Simulation summary

When PbSnSSe in Pm (-3% biaxial strain in the (001) plane) is calculated with rev-vdW-DF2, the energy relative to the unstrained cell is 14.31 meV/atom and the mean in-plane stress, positive in tension is -2.922 GPa.
We ran r²SCAN on BaMoS4 in No. 88 and found that its mean electron effective mass is 1.21 m_e.